At the r²SCAN+rVV10 level, rhombohedral Bi3 P1 in R3m shows an electrons per atom (filled shells, Bi 6s) of 1.9, a band centre from the Fermi level (filled shells, Bi 6s) of -10.92 eV, an electrons per atom (filled shells, Bi 6p) of 3.0, a band centre from the Fermi level (filled shells, Bi 6p) of -2.95 eV, an electrons per atom (filled shells, P 3p) of 3.6 and a band centre from the Fermi level (filled shells, P 3p) of -3.05 eV.
According to r²SCAN+rVV10, rhombohedral As3 Ba8 Br4 Sb1 in R-3m has an electrons per atom (filled shells, As 4s) of 1.8, a band centre from the valence band top (filled shells, As 4s) of -8.41 eV, an electrons per atom (filled shells, As 4p) of 5.0, a band centre from the valence band top (filled shells, As 4p) of -0.47 eV, an electrons per atom (filled shells, Br 4p) of 5.8 and a band centre from the valence band top (filled shells, Br 4p) of -4.29 eV.
At the r²SCAN+U+rVV10 level, monoclinic Cs1 I6 Sr1 V1 in C2 shows an electrons per atom (filled shells, Cs 5p) of 6.0, a band centre from the valence band top (filled shells, Cs 5p) of -7.30 eV, an electrons per atom (filled shells, V 3d) of 3.5, a band centre from the valence band top (filled shells, V 3d) of -1.52 eV, an electrons per atom (filled shells, I 5p) of 5.5 and a band centre from the valence band top (filled shells, I 5p) of -1.20 eV.
According to r²SCAN, tetragonal Ag1 Al4 Y2 Zn3 in P-4m2 has an electrons per atom (filled shells, Y 4d) of 2.3, a band centre from the Fermi level (filled shells, Y 4d) of -2.04 eV, an electrons per atom (filled shells, Ag 4d) of 9.7, a band centre from the Fermi level (filled shells, Ag 4d) of -5.66 eV, an electrons per atom (filled shells, Zn 3d) of 9.9 and a band centre from the Fermi level (filled shells, Zn 3d) of -7.75 eV.
At the r²SCAN level, orthorhombic Ir1 Ni3 in Pmm2 shows an electrons per atom (filled shells, Ni 3d) of 8.8, a band centre from the Fermi level (filled shells, Ni 3d) of -2.25 eV, an electrons per atom (filled shells, Ir 5d) of 8.0 and a band centre from the Fermi level (filled shells, Ir 5d) of -3.78 eV.
At the r²SCAN level, YRhGa3 in Pm-3m shows an electrons per atom (filled shells, Ga 4p) of 2.0 and a band centre from the Fermi level (filled shells, Ga 4p) of -3.43 eV.
At the r²SCAN+rVV10 level, orthorhombic Sb2 Si1 in Pbam shows an electrons per atom (filled shells, Si 3p) of 2.7, a band centre from the valence band top (filled shells, Si 3p) of -4.03 eV, an electrons per atom (filled shells, Sb 5s) of 1.7, a band centre from the valence band top (filled shells, Sb 5s) of -9.19 eV, an electrons per atom (filled shells, Sb 5p) of 3.2 and a band centre from the valence band top (filled shells, Sb 5p) of -3.16 eV.
At the r²SCAN level, Fr2HgH4 in Pnma shows an electrons per atom (filled shells, Hg 5d) of 9.9, a band centre from the valence band top (filled shells, Hg 5d) of -5.65 eV, an electrons per atom (filled shells, H 1s) of 1.5 and a band centre from the valence band top (filled shells, H 1s) of -1.54 eV.
At the r²SCAN+rVV10 level, orthorhombic Cr1 P3 Sr3 in Cmce shows an electrons per atom (filled shells, Cr 3d) of 5.0, a band centre from the valence band top (filled shells, Cr 3d) of -2.20 eV, an electrons per atom (filled shells, P 3p) of 4.6 and a band centre from the valence band top (filled shells, P 3p) of -2.09 eV.
According to r²SCAN+U, Mg30NiCrO32 in P4/mmm has an electrons per atom (filled shells, Ni 3d) of 8.2, a band centre from the valence band top (filled shells, Ni 3d) of -5.98 eV, an electrons per atom (filled shells, Cr 3d) of 4.5, a band centre from the valence band top (filled shells, Cr 3d) of -2.77 eV, an electrons per atom (filled shells, O 2p) of 5.5 and a band centre from the valence band top (filled shells, O 2p) of -5.73 eV.
According to r²SCAN, Pr2Zn3Ge6 in Cmcm has an electrons per atom (filled shells, Pr 5d) of 2.4, a band centre from the Fermi level (filled shells, Pr 5d) of -3.06 eV, an electrons per atom (filled shells, Zn 3d) of 9.9, a band centre from the Fermi level (filled shells, Zn 3d) of -7.99 eV, an electrons per atom (filled shells, Ge 4s) of 1.4 and a band centre from the Fermi level (filled shells, Ge 4s) of -8.88 eV.
According to r²SCAN, tetragonal ordered Ni<sub>3</sub>In<sub>0.5</sub>Al<sub>0.5</sub> in P4/mmm has an electrons per atom (filled shells, Al 3p) of 2.4 and a band centre from the Fermi level (filled shells, Al 3p) of -4.29 eV.
According to r²SCAN, cubic Au1 Li1 Mg1 Sn1 in F-43m has an electrons per atom (filled shells, Au 5d) of 9.7, a band centre from the Fermi level (filled shells, Au 5d) of -6.05 eV, an electrons per atom (filled shells, Sn 5s) of 1.6, a band centre from the Fermi level (filled shells, Sn 5s) of -8.50 eV, an electrons per atom (filled shells, Sn 5p) of 3.9 and a band centre from the Fermi level (filled shells, Sn 5p) of -3.82 eV.
According to r²SCAN, NbCoZn in P-62m has an electrons per atom (filled shells, Nb 4d) of 4.6, a band centre from the Fermi level (filled shells, Nb 4d) of -2.46 eV, an electrons per atom (filled shells, Co 3d) of 7.9, a band centre from the Fermi level (filled shells, Co 3d) of -2.12 eV, an electrons per atom (filled shells, Zn 3d) of 9.9 and a band centre from the Fermi level (filled shells, Zn 3d) of -7.30 eV.
According to r²SCAN+rVV10, triclinic C<sub>12</sub>H<sub>16</sub>GaNO<sub>5</sub>W in P-1 has an electrons per atom (filled shells, N 2p) of 3.4, a band centre from the valence band top (filled shells, N 2p) of -5.32 eV, an electrons per atom (filled shells, H 1s) of 0.8, a band centre from the valence band top (filled shells, H 1s) of -4.51 eV, an electrons per atom (filled shells, Ga 4s) of 0.9 and a band centre from the valence band top (filled shells, Ga 4s) of -6.07 eV.
At the r²SCAN level, monoclinic Ag4 Ge2 Mn1 S7 in Cc shows an electrons per atom (filled shells, Ag 4d) of 9.8, a band centre from the valence band top (filled shells, Ag 4d) of -2.99 eV, an electrons per atom (filled shells, Mn 3d) of 5.3, a band centre from the valence band top (filled shells, Mn 3d) of -2.75 eV, an electrons per atom (filled shells, Ge 4s) of 1.2 and a band centre from the valence band top (filled shells, Ge 4s) of -10.49 eV.
According to r²SCAN, monoclinic C1 P1 S2 Sc4 in P2/m has an electrons per atom (filled shells, Sc 3d) of 1.8, a band centre from the Fermi level (filled shells, Sc 3d) of -3.48 eV, an electrons per atom (filled shells, C 2p) of 3.5, a band centre from the Fermi level (filled shells, C 2p) of -2.34 eV, an electrons per atom (filled shells, P 3p) of 4.0 and a band centre from the Fermi level (filled shells, P 3p) of -3.41 eV.
According to r²SCAN, tetragonal Ag1 Ca6 Ga1 in I4/mmm has an electrons per atom (filled shells, Ag 4d) of 9.9, a band centre from the Fermi level (filled shells, Ag 4d) of -4.85 eV, an electrons per atom (filled shells, Ga 4s) of 1.7, a band centre from the Fermi level (filled shells, Ga 4s) of -5.74 eV, an electrons per atom (filled shells, Ga 4p) of 3.5 and a band centre from the Fermi level (filled shells, Ga 4p) of -1.18 eV.
According to r²SCAN, orthorhombic Al1 Ga2 Sc8 in Immm has an electrons per atom (filled shells, Al 3p) of 2.9 and a band centre from the Fermi level (filled shells, Al 3p) of -1.88 eV.
According to r²SCAN+rVV10, orthorhombic F1 Ga1 S1 in Pnnm has an electrons per atom (filled shells, Ga 4s) of 0.8, a band centre from the valence band top (filled shells, Ga 4s) of -6.32 eV, an electrons per atom (filled shells, Ga 4p) of 1.2, a band centre from the valence band top (filled shells, Ga 4p) of -4.14 eV, an electrons per atom (filled shells, S 3p) of 4.4 and a band centre from the valence band top (filled shells, S 3p) of -1.96 eV.
At the r²SCAN+rVV10 level, orthorhombic Bi1 Hg2 K2 in Immm shows an electrons per atom (filled shells, Bi 6p) of 4.4 and a band centre from the Fermi level (filled shells, Bi 6p) of -1.85 eV.
According to r²SCAN+rVV10, TaV2Te6 in C2/m has an electrons per atom (filled shells, Te 5p) of 4.3 and a band centre from the Fermi level (filled shells, Te 5p) of -2.90 eV.
At the r²SCAN level, Ca2Pd6GeB in R-3m shows an electrons per atom (filled shells, B 2p) of 2.5 and a band centre from the Fermi level (filled shells, B 2p) of -4.40 eV.
According to r²SCAN, orthorhombic Al3 Sn2 Y3 in Cmcm has an electrons per atom (filled shells, Y 4d) of 2.2, a band centre from the Fermi level (filled shells, Y 4d) of -1.86 eV, an electrons per atom (filled shells, Al 3p) of 2.2, a band centre from the Fermi level (filled shells, Al 3p) of -2.90 eV, an electrons per atom (filled shells, Sn 5s) of 1.2 and a band centre from the Fermi level (filled shells, Sn 5s) of -8.09 eV.